Computed values

[r2SCAN] hexagonal Au₂InSn in P-6m2, No. 187, 1/1 SL: average volume per atom = 22.5 Å³ per atom